Calculations on a vacuum-separated ZrO2 (100) slab containing 6 cation planes and constructed from the antipolar orthorhombic structure (space group Pbca) (indexed with a = 10.1 Å, b = 5.3 Å, c = 5.1 Å, coverage of 1 HCl per 27 Å² on each surface) with r2SCAN+rVV10 (remark: not checked against measurements) yield an average bond length of 2-fold coordinated surface Cl of 2.75 Å, a mean Bader charge q_B of μ_2-Cl at the surface of -0.69 e, an average bond length of 2-fold coordinated surface O of 1.94 Å, a mean Bader charge q_B of μ_2-O at the surface of -1.17 e, an average bond length of 4-fold coordinated surface O of 2.20 Å and a mean Bader charge q_B of μ_4-O at the surface of -1.37 e.
With optB88-vdW//r2SCAN+rVV10, we obtain for the reaction MoOCl4 → MoOCl3* + Cl* at a full inhibitor layer of trimethoxy(propyl)silane (bound by Si(nPr)(OMe)3 → SiC5H13O2* + CH2O* + ½ H2; 2.0 per nm²) on pristine W(110) (1.48 nm² of surface per supercell) (remark: not checked against measurements; a product has no bond to the surface, and might desorb; the inhibitors move aside, over an unknown barrier) a reaction energy from the separated reactants to the adsorbed products of -2.69 eV.
Calculations on gaseous WO(OMe)4 with PBE0-D3(BJ) yield a smallest W-O interatomic distance, central atom to ligand of 1.692 Å, a maximum centre–ligand W–O bond distance of 1.901 Å, a partial charge on the central W from IAO population analysis of 2.00 e and a net Bader charge on the W center of 3.08 e.
Calculations on tetrakis(dimethylamido)titanium adsorbed on a full inhibitor layer of acetic acid (bound by AcOH + OH* → C2H3O2* + H2O; 3.4 per nm²) on amorphous SiO2 with 4.1×10¹⁴ OH/cm² (1.45 nm² of surface per supercell) with transition-state theory on rev-vdW-DF2//r2SCAN+rVV10 (remark: not checked against measurements; one patch of a glass that a learned potential made; the slab has a lower form; with estimated vibrations) yield a log10 of the molecular desorption rate constant in s⁻¹ at 150 °C of 12.8.
Calculations on perovskite SrTiO3 with 1 Ca substituting for Ti and 1 O vacancy per 8 formula units (most favorable arrangement found, cell and ions relaxed, space group P1, referred to pseudo-cubic axes a ≤ b ≤ c) with r2SCAN+rVV10 (remark: this method missed its lab check; the cell is polar, so this may be a frozen ferroelectric's response; omits the quantum motion that keeps real SrTiO3 non-polar) yield a frequency of the soft mode polarized along a of 57 1/cm, a soft TO mode frequency for E ∥ b of 40 1/cm, a wavenumber of the soft transverse optical phonon polarised along c of 138 1/cm, a fractional soft-mode contribution to ε_ion along a of 0.15, a relative contribution of the soft mode to the lattice dielectric constant along b of 0.14 and a soft-mode fraction of the ionic dielectric tensor component ε_ion,cc of 0.18.
Calculations on a single oxygen vacancy co-decorated with H and F near the amorphous Al2O3/amorphous InGaZnO4 heterointerface (distance from interface 1 into the amorphous InGaZnO4: 1.5 Å) with HISS (remark: one site in one model; a nearby site is lower; a lower state of another sort isn't counted; a lower structure may be missing; not checked against measurements) yield a ΔE_pass vs. gas-phase H2 and F2 molecules, negative if exothermic, E_F at the mid-gap of a-InGaZnO4 of -5.89 eV and a passivation reaction energy (negative if exothermic) from HF (Fermi level at mid-gap of amorphous InGaZnO4) of -2.85 eV.
Calculations on gaseous BH(AsH3) (name: (arsine)hydridoboron) with r2SCAN-D4//ωB97X-D3(BJ) (remark: not checked against measurements) yield a vertical detachment energy of the isomerized anion of 1.00 eV.
With optB88-vdW//rev-vdW-DF2, we obtain for the reaction Al(C2H5)3* → Al(C2H5)2* + C2H5* on Al-terminated θ-CuAl2(001) precovered with 21.9 Cu per nm² (1.46 nm² cell) (remark: the same calculation in rev-vdW-DF2 missed its lab check on clean surfaces' barriers; the layer has a lower arrangement that the search missed; the surface itself rearranges; counts from the reactant's rearranged layer; the layer is metastable) a transition-state energy relative to the gas-phase reactant of -1.56 eV and an E_TS(covered) − E_TS(clean), both relative to the gas phase of -0.50 eV.
Calculations on F on O's site in amorphous In-Ga-Zn oxide (In:Ga:Zn = 1:3:6) (at an O site originally bonded to Ga at 1.87 Å, Ga at 1.92 Å, Zn at 2.02 Å, In at 2.42 Å, Fermi level at the conduction band minimum, against ½F2 and ½O2) with HSE06 (relaxed in HSE06) (remark: a learned potential made the glass; not checked against measurements; one site in one model; may include the glass's own relaxation) yield an energy of formation for charge state +1 of -0.17 eV.
With HSE06-D3(BJ)//r2SCAN+rVV10, we obtain for the reaction Ru(cymene)(chd) → Ru(cymene)* + chd (Ru(cymene)(chd) = (1,3-cyclohexadiene)(p-cymene)ruthenium) on β-Si3N4(0001) with 6.0 OH and 6.0 NH per nm² (1.50 nm² cell) (remark: not checked against measurements; the slab has a lower form) an overall energy change of reaction from isolated reactants to isolated products of 2.47 eV.
Calculations on a Se substitutional on N in gallium nitride (defect charge +1, conc. 1E20 cm-3, w/o free-carrier scattering, directional avg.) with HSE06 (partly with r2SCAN force constants) + T-matrix and Boltzmann transport (remark: the same calculation in r2SCAN missed its lab check on dopants that give free carriers; the defect's scattering is probably a little low) yield a phonon thermal conductivity at 200 K of 182 W/(m K), a phonon thermal conductivity at 400 K of 96.2 W/(m K) and a phonon thermal conductivity at 600 K of 68.1 W/(m K).
Calculations on titanium nitride in Fm-3m (shear plane (110), shear direction [1-10], isotropic tension held at 2 GPa, remaining stresses relaxed, with the hydrostatically expanded crystal as the stress and strain reference) with r²SCAN (remark: past the first instability in r2SCAN) yield a min. phonon freq. (14% shear strain, small-supercell q-points, excl. Γ acoustic modes, imaginary if < 0) of -2.36 THz and a min. phonon freq. (17.5% shear strain, small-supercell q-points, excl. Γ acoustic modes, imaginary if < 0) of -6.63 THz.
Calculations on a neutral Si atom interacting with a neutral Ni atom in vacuum (lowest electronic state found, relative to the separated-atom limit) with scalar-relativistic CCSD(T) (remark: not checked against measurements) yield an interaction energy at a separation of 1.2 Å of 18.49 eV, an interaction energy at a separation of 1.3 Å of 10.45 eV, an interaction energy at a separation of 1.4 Å of 5.201 eV, an interaction energy at a separation of 1.5 Å of 1.773 eV, an interaction energy at a separation of 1.6 Å of -0.438 eV and an interaction energy at a separation of 1.8 Å of -2.590 eV.
Calculations on SiF(CH3)3(a) → Si(CH3)3(a) + F(a) on the Mo(110) facet with optB88-vdW//rev-vdW-DF2 (remark: not checked against measurements) yield a ΔE_rxn (species adsorbed separately) of -0.40 eV.
With DD-PBE0 on r2SCAN geometries, we obtain for an Ru atom dissolved interstitially in amorphous Zr2Al2O7 (in charge state +2, mean value across supercells) (remark: not checked against measurements; a learned potential made the glass; a lower path may be missing) an E_m for migration 10 Å away from the lowest-energy site of 3.68 eV.
Calculations on one CO2 molecule in porous organosilicate glass (SiCOH) with two methyl groups to three Si (modelled as Si27C18O45H54) (at one cell's bottleneck, centred 2.68 Å from the nearest atom of the undisturbed glass, closest contact C to H 2.72 Å) with r2SCAN+rVV10 (remark: the glass is a bond-switching model; a lower path may be missing) yield a hop distance over the barrier of 1.9 Å, a max. net displacement of a matrix atom in the diffusion jump of 0.2 Å, a saddle-point energy of that single hop relative to its higher-energy endpoint (lower-precision settings) of 0.00 eV and an E_m of that single hop from its lower-energy site (coarser settings) of 0.04 eV.
Calculations on the reaction Si2H6* + Cl* → SiH3SiH2* + HCl* on Si-terminated TaSi2(10-12) with r2SCAN+rVV10//rev-vdW-DF2 (remark: the same calculation in rev-vdW-DF2 missed its lab check; an adsorbate has partly split; a lower path, on which other bonds change too, may exist) yield a ΔE‡ from the separately adsorbed reactants of 2.45 eV.
With r²SCAN, we obtain for decohesion at a (111) layer of indium atoms substituting for aluminum in aluminum in Fm-3m (1 In per 4 primitive in-plane unit cells (planar density 3.63 × 10¹⁴ cm⁻²), electrically neutral cell, cleaved between layers initially 2.30 Å apart, In on the relaxed fracture surface) a Bader charge on In of -0.25 e, a minimum In-Al distance of 2.938 Å and a signed perpendicular distance Δz of In above the outermost atom of the host of 0.83 Å.
Calculations on single hydrogen atom at an oxygen vacancy site in amorphous In-Ga-Zn oxide, cation ratio In:Ga:Zn = 10:1:1 with HSE06 (remark: a learned potential made the glass; not checked against measurements) yield a σ(ΔE) over sites per H for vacancy filling from H2(g), q_empty = 0, q_filled = +1, E_F = E_CBM of 0.34 eV and a σ(ΔE) over sites per H for vacancy filling from H2(g), q_empty = +2, q_filled = +1, E_F = E_CBM of 0.35 eV.
With rev-vdW-DF2, we obtain for Al(EtCp)Cl adsorbed on Al-terminated RuAl(100) (remark: this method missed its lab check) a reaction energy to form it from solid aluminum and gaseous CH4, HCl and H2 of 4.56 eV.
Calculations on the reaction SiCl3CH3(g) → SiCl2CH3* + Cl* (dissociative adsorption) at two neighbouring atoms of a step's edge (bare Si and bare Si) on otherwise H-covered 4H-SiC(000-1) with bilayer steps (2.62 nm² cell) with r2SCAN+rVV10 (remark: a structure isn't fully relaxed) yield a zero-point vibrational energy (ZPVE) correction to the barrier height, measured from the adsorbed state of -0.02 eV.
With r2SCAN+rVV10, we obtain for H2S adsorbed on tetragonal SrTiO3(001) with a hydroxylated SrO termination carrying 3.3 OH shared between two Sr atoms and 3.3 lattice OH per square nanometre (coverage 0.83 per nm², reacted: split into SH (on Sr) and H (on O), 1 S-H bond opened) (remark: not checked against measurements; the real surface's reconstruction is left out; the surface is metastable, as it has a lower form; other products may be lower) an adsorption energy of the reacted state relative to the gas-phase molecule (negative if exothermic) of -1.37 eV.
Calculations on Hf–O bond cleavage in Hf(OH)3-OHf(OH)3 (HfO2 cluster model) by two HF molecules in aqueous solution (microsolvated by 3 additional waters, etchant at 1 mol L⁻¹ with its components already associated, alternative to the lowest-energy path found, new group first adds to the metal) with ωB97M-V/SMD//B3LYP-D4 (remark: this method missed its lab check; the metal has fewer neighbors than in many solids, so may react far more easily than its film; the metal may hold too few waters; ωB97M-V's barriers on metals are below measured ones; forms with a further bridge, which can be much lower, were left out) yield a Gibbs free energy barrier at 25 °C (largest rise from the reactants or any preceding minimum) of 65.1 kJ mol⁻¹.
With ωB97M-V/SMD//B3LYP-D4, we obtain for the breaking of the Si-N bond by F⁻(aq) in silicon nitride modeled as the cluster Si(NH2)F2-N(SiH3)2 (associative attack at 1 molar etchant, with 3 more water molecules included explicitly) (remark: this method missed its lab check) an E_el(reactant complex) − E_el(separated reactants) of -35.4 kJ mol⁻¹, an electronic energy change from the separated reactants to the first transition state (forming the Si-F bond) of -24.4 kJ mol⁻¹, an electronic energy of the first intermediate (adduct) relative to the separated reactants of -95.1 kJ mol⁻¹, an electronic energy of the second transition state relative to the separated reactants (Si-O forms and 2 H transfers) of -35.7 kJ/mol, an electronic energy of the addition intermediate Int2 relative to the separated-reactant asymptote of -129.1 kJ mol⁻¹ and an electronic energy change from the separated reactants to transition state 3 (hydrogen transfer) of -67.7 kJ mol⁻¹.